DFT results

Crystal	System	Theory	Remark	Core-level Hf 4f7/2 binding-energy shift (relative to the substrate's own line) [eV]	Initial-state part of the Hf 4f7/2 shift (relative to the substrate's own line) [eV]	Final-state (screening) part of the Hf 4f7/2 shift (relative to the substrate's own line) [eV]
fluorinated m-HfO2(-111) slab with 18.3 F atoms per nm² of surface	Hf atom (bonded to 4 N, and to 2 F of the surface) of intact adsorbed Hf(NMe2)4, coverage 0.76 per nm²	r²SCAN ΔSCF on r²SCAN+rVV10 geometries	its lab check passed, but had no case like this; the surface is metastable, as it has a lower form; a bond of the surface opens; less sure for a transition metal in a compound	-0.71	-0.74	0.03